Nb2Mo3O14 in Imm2, #44 by DD-r2SCANH with spin-orbit coupling → excess of the least direct gap over the band gap by DD-r2SCANH 0.55 eV